Computed values

Q: What does SevenNet-l3i5 (machine-learned potential) give for NaAcPb2S4 [I-4m2]?
A: The c44 is 18.26 GPa, the VRH Poisson's ratio is 0.272, the polycrystalline P-wave velocity is 3.691 km/s, the aggregate shear-wave velocity V_S is 2.065 km/s and the Debye temperature from elastic constants is 228.2 K.

Q: What does LDA give for rhombohedral CoAlF₆(10-10) surface [R-3] (film thickness 4.3 Å)?
A: The DOS within ~0.2 eV of E_F is 0.456 states/eV per atom, the spin polarization near the Fermi level is -82.34 % and the maximum atom-resolved spin moment is 2.969 Bohr magnetons.

Task: estimate the mBEEF result for neutral interstitial B (Bᵢ) in tetragonal Ti₄BTe₂ [I4/m] (28-atom simulation cell, with respect to the elemental phases) (remark: doubtful: it includes the strain energy of another functional's geometry).
Answer: E_f 0.09 eV

Task: estimate the HSE06 result for Sr at the Ba position (Sr(Ba)) in rhombohedral Ba₂Mg₁₇ [R-3m] (substituted fraction x = 1/4).
Answer: substitutional energy 0.24 eV

Q: What does HSE06 give for orthorhombic Pd₂Ge₃(001) surface [Pnma] (film thickness 6.3 Å)?
A: The WF is 4.44 eV.

Task: estimate the r2SCAN result for Y at the Sc position (Y(Sc)) (next to 4 As and 2 Se) in orthorhombic Sc₅As₂Se₂ [Cmce] (substituted fraction x = 1/20).
Answer: DOS within ~0.4 eV of E_F 0.760 states/eV per atom

Task: estimate the r2SCAN result for neutral interstitial C (Cᵢ) in tetragonal Y₂Zn₂In [P4/mbm] (supercell size: 30 atoms).
Answer: largest host-atom relaxation distance 0.172 Å

Q: What does r2SCAN give for the (100) surface of RbCuO2 [C2/c] (12.7 Å film)?
A: The electron affinity χ is 3.70 eV.